1. AuPd₁₄Mn (P4/mmm), Ni substituting for Pd (NiPd) (site 3 of 5), site fraction 1/28: DFT-HSE06 (remark: doubtful: the cell isn't fully relaxed) average DOS within approximately ±0.4 eV of the Fermi level 0.515 states/eV per atom, spin polarization around the Fermi energy -56.61 %, total magnetic moment per cell 19.55 μ_B, largest atomic spin magnetic moment 4.488 μ_B